Simulation summary

zinc selenide, point defect Se_Zn, charge 0, atom: Se with 3 Zn at 2.37 to 2.38 Å, 3.3 Å from the defect
functional: r2SCAN meta-GGA
ground-state partial charge on selenium from Bader analysis: -0.77 e
change in Se Bader charge relative to the perfect crystal: 0.03 e